DFT-HSE06 predicts that Sr3In2SnGe (Imm2) (in the unit cell of Sr3Al2SnGe) has a density of states within about 0.2 eV of the Fermi level of 0.240 states/eV per atom.
HSE12s predicts that PtCu3 (R-3m) has a density of states within about 0.2 eV of the Fermi level of 0.243 states/eV per atom and a mean Fermi velocity of 11.77 10⁵ m/s.
DFT (LDA) gives Au2PdZn (P4/mmm) a density of states within about 0.2 eV of the Fermi level of 0.309 states/eV per atom.
r²SCAN+rVV10 predicts that Ti2IrCo5 (Amm2) has a density of states within about 0.2 eV of the Fermi level of 1.027 states/eV per atom.
DFT-HSE06 predicts that Y2Ru2Ga (Immm) has a density of states within about 0.2 eV of the Fermi level of 0.445 states/eV per atom.
DFT-r2SCAN predicts that FeNiAl2 (P4/mmm) has a density of states within about 0.2 eV of the Fermi level of 0.470 states/eV per atom and a mean Fermi velocity of 3.456 10⁵ m/s.
DFT-r2SCAN predicts that MgIrSb (F-43m) has a density of states within about 0.2 eV of the Fermi level of 0.566 states/eV per atom and a mean Fermi velocity of 7.253 10⁵ m/s.
DFT-HSE06 gives ZrTaIr2 (Pm) a density of states within about 0.2 eV of the Fermi level of 0.452 states/eV per atom and a mean Fermi velocity of 4.763 10⁵ m/s.
DFT (LDA) predicts that Ga3AlP2Sb2 (P3m1) (uniaxial [11-20] strain of +2%, laterally clamped) has a density of states within about 0.2 eV of the Fermi level of 0.049 states/eV per atom.
r²SCAN+D3(BJ) gives Ta2MoCB2 (Pm) a density of states within about 0.2 eV of the Fermi level of 0.320 states/eV per atom.
WC gives CsCl-type PdIn a density of states within about 0.2 eV of the Fermi level of 0.365 states/eV per atom and a mean Fermi velocity of 9.632 10⁵ m/s.
DFT-r2SCAN predicts that Rh7Ga (Fm-3m) (+1.6% [001] uniaxial strain) has a density of states within about 0.2 eV of the Fermi level of 1.017 states/eV per atom, an energy relative to the unstrained cell of 2.848 meV/atom and a uniaxial stress, positive in tension of 4.089 GPa.
WC predicts that Mg5Ni (P4/mmm) has a density of states within about 0.2 eV of the Fermi level of 0.440 states/eV per atom.
DFT-PBEsol predicts that PdNiAgSn (I-4m2) (in the unit cell of PdNiCuSn) has a density of states within about 0.2 eV of the Fermi level of 0.446 states/eV per atom, a mean Fermi velocity of 6.585 10⁵ m/s, a largest spin moment on one atom of 0.000 μB, a Drude plasma energy (mean over directions) of 6.824 eV, a Drude plasma energy (in the basal plane) of 6.088 eV and a Drude plasma energy (along c) of 8.098 eV.
LDA (VWN) gives Zn3SSe2 (Immm) a density of states within about 0.2 eV of the Fermi level of 0.306 states/eV per atom.
DFT-PBEsol gives Zr2PtPdGa2 (P-6m2) a density of states within about 0.2 eV of the Fermi level of 0.542 states/eV per atom, a Drude plasma energy (mean over directions) of 5.487 eV, a Drude plasma energy (in the basal plane) of 3.627 eV, a Drude plasma energy (along c) of 8.001 eV, a resistivity times mean free path, ρλ (mean over directions) of 9.941 10⁻¹⁶ Ω m² and a resistivity times mean free path, ρλ (in the basal plane) of 21.68 10⁻¹⁶ Ω m².
DFT-PBEsol predicts that Ru2NiAl3 (P4/mmm) has a density of states within about 0.2 eV of the Fermi level of 0.588 states/eV per atom.
optB88-vdW predicts that ZnIn2 (Cmmm) has a density of states within about 0.2 eV of the Fermi level of 0.435 states/eV per atom.
MS-B86bl predicts that Co3Si (P6_3/mmc) (+1.2% [0001] uniaxial strain) has a density of states within about 0.2 eV of the Fermi level of 0.813 states/eV per atom, an energy relative to the unstrained cell of 2.006 meV/atom and a uniaxial stress, positive in tension of 5.326 GPa.
DFT-PBEsol predicts that TiCuAl (Immm) has a density of states within about 0.2 eV of the Fermi level of 0.941 states/eV per atom, a Drude plasma energy (mean over directions) of 3.942 eV and a resistivity times mean free path, ρλ (mean over directions) of 10.13 10⁻¹⁶ Ω m².
optB88-vdW gives NbPt2Cu (Pmmm) (in the unit cell of WPt2Cu) a density of states within about 0.2 eV of the Fermi level of 0.551 states/eV per atom and a mean Fermi velocity of 5.542 10⁵ m/s.
rVV10 gives AgAuS2 (C2/m) a density of states within about 0.2 eV of the Fermi level of 0.109 states/eV per atom, a shear modulus (Hill average) of 12.47 GPa, a Young's modulus (Hill average) of 33.80 GPa, a Poisson's ratio (Hill average) of 0.356, a longitudinal speed of sound in a polycrystal of 2.784 km/s and a transverse speed of sound in a polycrystal of 1.318 km/s.
DFT-r2SCAN predicts that Zr3C2 (P-3m1) has a density of states within about 0.2 eV of the Fermi level of 0.515 states/eV per atom, a Drude plasma energy (mean over directions) of 3.428 eV, a Drude plasma energy (in the basal plane) of 3.826 eV, a Drude plasma energy (along c) of 2.446 eV, a resistivity times mean free path, ρλ (mean over directions) of 16.31 10⁻¹⁶ Ω m² and a resistivity times mean free path, ρλ (in the basal plane) of 13.06 10⁻¹⁶ Ω m².
AM05 gives Mg4IrCu (I422) (7.5 GPa) a density of states within about 0.2 eV of the Fermi level of 0.217 states/eV per atom.
TM gives Ag2AsS3 (Imm2) (-1.5% isotropic strain within the (100) plane) (remark: doubtful: it relaxed to a cell whose proportions differ from the given one's by over 8%) a density of states within about 0.2 eV of the Fermi level of 0.535 states/eV per atom, an energy relative to the unstrained cell of 2.305 meV/atom and a mean in-plane stress, positive in tension of -1.124 GPa.
LDA+SOC gives Hf2SnN (R3m) a density of states within about 0.2 eV of the Fermi level of 0.359 states/eV per atom and a mean Fermi velocity of 6.478 10⁵ m/s.
DFT-PBEsol gives WTiNb2C4 (Pmm2) a density of states within about 0.2 eV of the Fermi level of 0.564 states/eV per atom.
DFT-HSE06 gives Sr2PtPd3 (R-3m) (+0.8% biaxial strain in the (10-10) plane) a density of states within about 0.2 eV of the Fermi level of 0.301 states/eV per atom, an energy relative to the unstrained cell of 1.206 meV/atom and a mean in-plane stress, positive in tension of 1.194 GPa.
MS-B86bl predicts that Zr2ZnAl (Pmmm) has a density of states within about 0.2 eV of the Fermi level of 0.708 states/eV per atom and a mean Fermi velocity of 3.420 10⁵ m/s.
DFT-HSE06 gives Nb3Ru (Immm) a density of states within about 0.2 eV of the Fermi level of 0.460 states/eV per atom and a mean Fermi velocity of 6.310 10⁵ m/s.
rVV10 predicts that Fe2Ga2S5 (P-3m1) (-1.2% [11-20] uniaxial strain) (remark: not the ground state) has a density of states within about 0.2 eV of the Fermi level of 0.806 states/eV per atom, a spin polarisation near the Fermi level of -61.91 %, a largest spin moment on one atom of 3.218 μB, an energy relative to the unstrained cell of 0.866 meV/atom and a uniaxial stress, positive in tension of -0.978 GPa.
vdW-DF predicts that TiInSeS (R3m) (in the unit cell of ZrInSeS) has a density of states within about 0.2 eV of the Fermi level of 0.832 states/eV per atom and a mean Fermi velocity of 2.609 10⁵ m/s.